1. AlAs4B2Ga (space group Pm, no. 6): DFT (r2SCAN) (remark: doubtful) electron effective mass 0.16 m_e
2. BeSb4Si2Zn (space group I-4, no. 82): AK13 electron effective mass 0.27 m_e
3. CdZn5SSe5 (space group Cm): DFT (LDA) electron effective mass 0.09 m_e
4. AsGaS3Se (space group P1, no. 1): DFT (PBEsol) electron effective mass 0.63 m_e
5. HgSSe2Zn2 (space group Imm2, no. 44): DFT (r2SCAN) electron effective mass 0.09 m_e
6. Cd2As2O7 (cadmium pyroarsenate) (space group C2/c, no. 15): r2SCAN+rVV10 electron effective mass 0.30 m_e
7. Al4GaN4P (space group P1, no. 1): DFT (PBEsol) electron effective mass 0.37 m_e
8. cubic antiperovskite BrORb3: GLLB-SC electron effective mass 0.45 m_e
9. CaKO4PbRb (space group P2/m, no. 10): HLE17 electron effective mass 0.52 m_e
10. Mg2O5W (space group Cmcm, no. 63): DFT (PBEsol) electron effective mass 1.29 m_e
11. Br5ClCs2Li4 (space group I-42m, no. 121): DFT (PBEsol) electron effective mass 0.36 m_e
12. BeCa3N2O (space group P4/mmm, no. 123): DFT (r2SCAN) electron effective mass 0.38 m_e